Simulation summary

Compound & System & Functional & Remark & Formation energy with Fermi level at valence band top (charge +1) [eV] \\
\hline
orthorhombic dicalcium stannide & La incorporated on the Ca sublattice, growth environment most conducive to this defect, lattice site 4c (0.02, 0.25, 0.18) & r2SCAN with HSE06 band edges & further charges may be stable & -0.06 \\